Simulation summary

Task: estimate the DFT-r2SCAN result for a 2D sheet of ordered MoS$_{1.5}$Se$_{0.5}$ [C2/m] (N = 2 layers).
Answer: electron affinity χ 4.5 eV

Q: What does DFT-PBEsol give for the (100) surface plane of strontium titanium tin oxide (Sr$_{2}$TiSnO$_{6}$) [I4/m] (d$_{slab}$ = 5.7 Å)?
A: The electron affinity χ is 2.6 eV.